First-principles data

When Cd at the Al position in TiCu2Al in Fm-3m, No. 225 (1 of 8 replaced) is calculated with BEEF-vdW, the density of states within about 0.4 eV of the Fermi level is 0.483 states/eV per atom.

When ReSTe in P-1 is calculated with rVV10, the energy of formation is -0.33 eV per atom.

We ran DD-RSH-CAM on In at the Al position (site 5 of 8) in ordered AlAs0.875Sb0.125 in Cm, No. 8 (1 of 16 replaced) and found that its computed widest gap near the Fermi level is 1.729 eV and its computed gap between filled and empty levels is 1.729 eV.

When Mn8N in Fm-3m, No. 225 is calculated with GGA-PBEsol (remark: doubtful), the bulk modulus is 234 GPa.